Calculated properties

cesium magnesium arsenide CsMg4As3 [P4/mmm], neutral Cs self-interstitial (Cs_{i}), 32-atom simulation cell by r²SCAN → largest displacement magnitude among host-lattice atoms 1.506 Å
rubidium strontium tin telluride Rb2SrSnTe4 [I-42m], (001) slab, 11.9 Å thin film by HSE12s → theoretical E_g 1.57 eV
Zr-Fe-Cu compound Zr4FeCu3 [P4/mmm], (110) slab, 11.3 Å thin film by HSE03 (remark: doubtful) → workfunction 3.74 eV
(110)-oriented half-Heusler TiNiSb surface, 6.2 Å thin film by v2-sregTM → theoretical E_g 0.00 eV
vanadium manganese gallium carbide V3MnGa2C2 [P3m1] by PBEsol → ΔE_f -0.49 eV/atom
BaRuTeO6 [P312] by r²SCAN → atomic volume 15.4 Å³ per atom
Y-Sc-Au-Ga compound YScAu2Ga2, film, in (11-20) orientation,, about 9 Å thick, with silver in place of the outermost gold by HSE06 → workfunction 4.14 eV
Ni4Au2Sn7 [C2/m] by MACE-MPA-0 (machine-learned potential) → atomic volume 20.0 Å³ per atom
C5 Nb1 Si4 [I-4m2], neutral C on the Si site (CSi) (site 2 of 2), 50-atom simulation cell by HISS → D(E) averaged from about 0.4 eV below to about 0.4 eV above E_F 0.155 states/eV per atom
strontium indium arsenide Sr3In2As4 [C2/m], neutral missing Sr atom (VSr) (5-fold site), 27-atom simulation cell by HSE06 → theoretical largest energy gap near the Fermi level 0.599 eV, theoretical energy of the lowest unoccupied state relative to the highest occupied state 0.000 eV
Mn5Fe2Ni3 [P4/mmm], (110) surface, 8.0 Å film by PBEsol (remark: doubtful) → surface energy per unit area 2.26 J m-2
Mg-Y-Au compound Mg3Y2Au4, film, in (10-10) orientation,, film thickness ~8 Å, plane indexed on the ordered lattice, Pd replacing the outermost Au atoms by HSE12 → D(E) averaged from about 0.2 eV below to about 0.2 eV above E_F 0.393 states/eV per atom
tin zinc oxide Sn2ZnO3 [Pmn2_1], 2D slab, 1-layer by LDA → ΔE_f -1.26 eV/atom
(010)-oriented Cd2 Mg1 S1 Te2 surface [Imm2], 19.9 Å thin film by optB86b-vdW (remark: doubtful: it includes the strain energy of another functional's geometry) → surface energy per unit area 0.36 J m-2
ScIrCoGa [F-43m], Nb substituting for Sc, 1 in 8 by r2SCAN+rVV10 → D(E) averaged from about 0.4 eV below to about 0.4 eV above E_F 0.367 states/eV per atom, spin polarization ratio near the Fermi energy 26.70 %, total magnetization of the cell 3.254 Bohr magnetons, maximum atom-resolved spin moment 0.980 Bohr magnetons
AgAlO2 [P63/mmc], Pt substituting for Al, 1 in 8 by BEEF-vdW → theoretical largest energy gap near the Fermi level 1.062 eV, theoretical energy of the lowest unoccupied state relative to the highest occupied state 0.000 eV; vs measured: undoped AgAlO2 (orthorhombic β, Pna21): band gap 2.95 eV